Cu$_2$InAlO$_4$ [P-3m1], with the lattice vectors of Cu$_2$GaAlO$_4$ / PBE / electron effective mass: 0.54 m_e
PtS2, sheet / PBEsol / electron effective mass: 0.37 m_e
Pb$_2$ZrHfO$_6$ [Pmm2], biaxially strained by +2% in the (001) plane / r2SCAN / electron effective mass: 0.33 m_e
Sn2CSiO8 [C2], +3% biaxial strain in the (100) plane, other dimensions held / mBJ / electron effective mass: 0.88 m_e
Ge$_2$CO$_6$ [C222] / PBE / electron effective mass: 0.48 m_e
Pb$_2$HfSnO$_6$ [P4/mmm] / r2SCAN / electron effective mass: 0.30 m_e
SnSi4C5 [I-4m2] / PBE / electron effective mass: 0.30 m_e
Na4AgF3Br2 [Immm] / PBEsol / electron effective mass: 0.51 m_e
In$_2$Ga$_4$Se$_3$S$_3$, 2D sheet, uniaxially strained by +1.5% along a shortest lattice vector / PBEsol / electron effective mass: 0.20 m_e
Sn$_2$Hf$_2$S$_7$Se [P3m1] / PBE+D3(BJ) / electron effective mass: 0.45 m_e
Al4Se3S [P3m1] / PBE+D3(BJ) / electron effective mass: 0.69 m_e
GaAl$_2$As$_3$ [I-4m2] / PBEsol / electron effective mass: 0.09 m_e
Cu$_2$TaNbO$_6$ [R32] / PBE / electron effective mass: 0.57 m_e
zinc-blende AlP [F-43m], biaxially strained by -1.6% in the (111) plane / PBE / electron effective mass: 0.33 m_e
TiSiO$_4$ [Cmmm] / PBE / electron effective mass: 0.83 m_e
ZnAl$_2$O$_4$ spinel, biaxially strained by -2.4% in the (001) plane / r2SCAN / electron effective mass: 0.38 m_e
Ta$_3$SbO$_{10}$ [Pm], +1.6% strain applied along the [100] axis / PBEsol (remark: doubtful) / electron effective mass: 1.31 m_e
Al4InN5 [Immm] / PBEsol / electron effective mass: 0.38 m_e
Sr$_2$TiSnO$_6$ [Pmm2], at 7.5 GPa / PW91 / electron effective mass: 0.74 m_e
SiSe$_2$ [Ibam], -1.2% strain applied along the [001] axis / PBE+D3(BJ) / electron effective mass: 0.57 m_e
AlFe$_3$O$_6$ [R3] / PBE+U (remark: doubtful) / electron effective mass: 4.29 m_e
YGa$_2$N$_3$ [P3m1] / PBEsol / electron effective mass: 0.18 m_e
La5ScO9 [P3m1] / PBE / electron effective mass: 1.77 m_e
ordered Zr$_{0.25}$Ti$_{0.75}$O$_2$ [P-4m2], -3.6% biaxial strain in (110), no Poisson relaxation / GLLB-SC / electron effective mass: 0.82 m_e
GeSi$_2$O$_6$ [C2], uniaxial ε_[001] = +1.5%, ε$_⊥$ = 0 / PBEsol / electron effective mass: 0.54 m_e
LuH$_3$O$_3$ [P6$_3$], biaxially strained by -3% in the (11-20) plane / PBEsol / electron effective mass: 0.48 m_e
vacancy-ordered double perovskite Cs$_2$SnBr$_6$ [Fm-3m] / revPBE / electron effective mass: 0.68 m_e
ZrGeO$_4$ [P-4m2] / PBEsol / electron effective mass: 0.24 m_e
AlPO4 [I-4] / GLLB-SC / electron effective mass: 0.61 m_e
In$_2$Si$_2$O$_7$ [C2/m], biaxially strained by +1% in the (001) plane / mBJ / electron effective mass: 0.44 m_e
PbMgFeH$_6$ [F-43m], at 12 GPa / PBE (remark: doubtful: the gap is so narrow that the bands may be inverted) / electron effective mass: 0.67 m_e
Sc2TaVO8 [I-4], +3% biaxial strain in the (001) plane, other dimensions held / r²SCAN+rVV10 (remark: doubtful) / electron effective mass: 3.76 m_e